Calculated properties

| Compound | Symmetry | System | Method | Remark | Result |
|---|---|---|---|---|---|
| beta-Si3N4 | - | technetium on the silicon site (Tc_Si), M_tot = 1 μ_B at q = -2, M_tot = 0 μ_B at q = -3, metastable state at q = -3 | r²SCAN | one charge is never the lowest (negative U); a lower electronic state was found; one charge would lose its carrier to a band; such energies were too low in their lab check | Franck-Condon photoionization energy for electron release from charge -3 0.87 eV; vertical emission energy for recombination of a valence band hole with the defect in charge state -3 4.12 eV |
| theta-Al2O3 | C2/m | vacancy-gallium pair (V_Al–Ga_Al), charge -2, spin 1/2, on the Al site with 4 O at a mean 1.77 Å and the Al site with 4 O at a mean 1.77 Å, about C1 symmetry, nucleus: Al with 6 O at 1.84 to 1.97 Å, part of the defect, 3.54 Å from the atom with the most spin | r2SCAN on HSE06 geometries | - | e²qQ/h of ²⁷Al 5.43 MHz; net spin within the atom's Voronoi cell 0.000 electrons |